{"formula": "product complex of the gas-phase protolysis CoCp2 + CH3OH → Co(CH3O)Cp + CpH", "case": "multiplicity = 2", "xc": "ωB97X-D3(BJ)", "entropy difference ΔS vs. free reactants (298 K, 1 bar) [J/(mol K)]": -160.2, "sum of Hirshfeld charges on the atoms of the first reactant [e]": 0.21, "spin density summed over the first reactant's atoms": 0.93}